First-principles data

Calculations on monoclinic KNaAgP (potassium sodium silver phosphide) [P2₁/m] with r2SCAN+rVV10 yield a b-axis hole effective mass of 0.28 m0, an effective mass of holes at 16° to the ab-plane normal of 1.5 m0 and a m* of holes at 16° from the a-axis of 2.8 m0. Calculations on In5Ga7 [P1] with DFT-r2SCAN yield a resistivity × MFP, worst axis of 15.7 ×10⁻¹⁶ Ω m². Calculations on trigonal LiSrRuF₆ (lithium strontium ruthenium fluoride) [P312] with DFT-r2SCAN yield an average net Bader charge per Li atom of 0.92 e, an average net Bader charge per Sr atom of 1.75 e, an average net Bader charge per Ru atom of 1.80 e and an average net Bader charge per F atom of -0.75 e. Calculations on MgGa [Cmcm] with DFT-r2SCAN yield an Im ε_inter at ħω = 3 eV of 22 and an Im ε_inter at ħω = 5 eV of 3.6. Calculations on monoclinic C₇H₁₁NO₄ [P2₁] with DFT-r2SCAN yield an Eg (r2SCAN, no SOC) of 5.10 eV. With r2SCAN+U, we obtain for Li4AgCrCl8 [Cmmm] an average net Bader charge per Li atom of 0.92 e, an average net Bader charge per Ag atom of 0.59 e, an average net Bader charge per Cr atom of 1.66 e and an average net Bader charge per Cl atom of -0.74 e. With DFT-r2SCAN, we obtain for Sc2HfAuN [P4/mmm] an absorption cross section per unit volume of a small sphere in water from 400 to 700 nm of 15 μm²/μm³ and an absorption cross section per unit volume of a small sphere in water from 700 to 1350 nm of 6.2 μm²/μm³. Calculations on Fe2IrSi [P4mm] with DFT-r2SCAN yield a closest Fe–Fe contact distance of 2.43 Å, a closest Fe–Si contact distance of 2.43 Å and a closest Ir–Si contact distance of 2.51 Å. With r2SCAN shifted to the HSE06 gap, we obtain for monoclinic Li₄ZnTeO₆ [C2] an E_onset (direct absorption, α = 1/μm) of 5.69 eV, a calculated offset of the absorption onset above the band gap of 0.91 eV, an E_onset (direct absorption, α = 10/μm) of 6.01 eV, a linear absorption coefficient (direct transitions, 589 nm) of 0.00 per μm and a limiting efficiency of a 0.5-micrometre-thick solar cell based on the direct absorption spectrum of 0.0 %. With r2SCAN+U, we obtain for TiV2O6 [C2/m] an electron DOS mass mde of 8.2 m0, an effective density of states in the conduction band at 300 K of 5.9e+20 cm⁻³, an E(next same-spin CB) − E(lowest CB) of 0.00 eV, a mh of 6.0 m0, a hole DOS mass mdh of 11 m0 and an effective valence band density of states (300 K) of 9.5e+20 cm⁻³. Calculations on TiMnP [Pnma] with DFT-r2SCAN yield a density of states at the Fermi level of 0.21 per eV per atom. Calculations on monoclinic Li₂MoO₃ (lithium molybdenum oxide) [C2/m] with r2SCAN+U yield an average atomic basin volume of lithium from Bader analysis of 3.0 Å³, an average atomic basin volume of molybdenum from Bader analysis of 10.3 Å³ and an average atomic basin volume of oxygen from Bader analysis of 13.3 Å³.